Q: What does r²SCAN+rVV10 give for the reaction N-SiHCl2* + H → N-SiCl2* + H2 (hydrogen abstraction by a radical; following N-H* + SiHCl3 → N-SiHCl2* + HCl; the grafted Si is bonded to one NH of the surface) on β-Si3N4(0001) (NH2: 6.0/nm², NH: 6.0/nm²) (simulation cell of area 1.50 nm²) (remark: no other adsorption site was searched)?
A: The ZPE correction to the pre-reaction adsorption energy is 0.05 eV.

Q: What does r²SCAN+rVV10 give for the reaction SiH2(g) + H* → SiH3* (insertion in a surface bond) at a surface Si atom on H-covered 3C-SiC(001)(2×1) (surface supercell of 1.52 nm²) (remark: a structure isn't fully relaxed)?
A: The ZPE correction to the adsorption energy of the unreacted adsorbed state is 0.11 eV and the ΔZPE of reaction (separated reactants → product) is 0.14 eV.

Task: estimate the r²SCAN+rVV10 result for the reaction Ti(NMe2)4 → Ti(NMe2)3* + NMe2* (dissociative adsorption) on unpassivated Al(111) surface (surface supercell of 1.10 nm²).
Answer: ZPE correction to the adsorption energy of the unreacted adsorbed state 0.02 eV and ΔZPE of reaction (separated reactants → product) -0.01 eV

Task: estimate the r²SCAN+rVV10 result for the reaction O-H* + ZrCl4 → O-ZrCl3* + HCl (first ligand exchange) on hydroxylated α-Al2O3(0001) with 5.1 terminal and 5.1 bridging OH per nm² (simulation cell of area 1.37 nm²) (remark: includes a rearrangement of the surface; other bonds change too).
Answer: ZPE correction to the pre-reaction adsorption energy 0.04 eV

Task: estimate the r²SCAN+rVV10 result for the reaction AlCl3(g) + H* → AlCl2* + HCl(g) (exchange with a surface group; the molecule's Cl atom bonds to the surface group's H atom, and the rest of the molecule stays on the surface) at a surface N atom on H/GaN(000-1) (H adatoms at 0.75 per surface atom, 1.05 nm² cell).
Answer: ZPE correction to the adsorption energy of the unreacted adsorbed state 0.04 eV and ΔZPE of reaction (separated reactants → separated products) -0.14 eV

Task: estimate the r²SCAN+rVV10 result for the etch step (*Ge)GeF3 + H2O(g) → *GeH + GeF3(OH)(g) (H2O breaking the last Ge-Ge back bond; once the site has reacted with 2 F2) on slab of Ge(110) whose top-layer atoms are each capped with one F (in-plane cell area of 1.36 nm²).
Answer: zero-point energy correction to the adsorption energy prior to reaction 0.13 eV

Task: estimate the r²SCAN+rVV10 result for the reaction O-H* + CoCl2(tmeda) → O-CoCl(tmeda)* + HCl (first ligand exchange; tmeda = tetramethylethylenediamine) on α-cristobalite SiO2(101) with single silanols (one OH per surface Si) at 4.9 per nm² (surface supercell of 1.63 nm²).
Answer: ZPE correction to the adsorption energy of the unreacted adsorbed state 0.00 eV and ΔZPE of reaction (separated reactants → separated products) -0.13 eV

Q: What does r²SCAN+rVV10 give for the reaction O-H* + Ta(NMe2)5 → O-Ta(NMe2)4* + HNMe2 (first ligand exchange) on hydroxylated (001) surface of monoclinic HfO2, bearing 7.6 bridging OH groups per square nanometre (surface supercell of 1.06 nm²)?
A: The ZPE correction to the adsorption energy of the unreacted adsorbed state is 0.00 eV and the ΔZPE of reaction (separated reactants → separated products) is -0.02 eV.

Task: estimate the r²SCAN+rVV10 result for the reaction O-H* + In(acac)3 → O-In(acac)2* + Hacac (first ligand exchange) on hydroxylated rutile SnO2(110) with 4.7 terminal OH and 4.7 bridging OH per nm² (surface supercell of 1.29 nm²) (remark: sensitive to the slab's thickness).
Answer: ZPE correction to the adsorption energy of the unreacted adsorbed state -0.01 eV and ΔZPE of reaction (separated reactants → separated products) 0.01 eV

Task: estimate the r²SCAN+rVV10 result for the etch step HBr(g) → Br (on 1 Ga) + H (on 1 P) (HBr splitting its H-Br bond, starting over Ga and P) on clean GaP(110) (cell area 1.25 nm²).
Answer: ZPE correction to the adsorption energy before reaction 0.04 eV and ΔZPE of reaction (separated reactants → product) 0.08 eV

Task: estimate the r²SCAN+rVV10 result for the etch step PF3(g) → F (on 1 In) + PF2 (on 1 P) (PF3 breaking its P-F bond) on clean InP(110) (cell area 1.47 nm²).
Answer: ZPE correction to the adsorption energy before reaction 0.03 eV and ΔZPE of reaction (separated reactants → product) -0.01 eV